Calculated properties

EuMg₂Sb₂ (space group P3̄m1), La(Eu) defect, 1 out of 6
functional: MACE-MPA-0 (machine-learned potential)
energy of substitution: 0.01 eV

Ga5PSb4 (space group Imm2)
functional: r2SCAN
mean atomic volume: 26.9 A^3/atom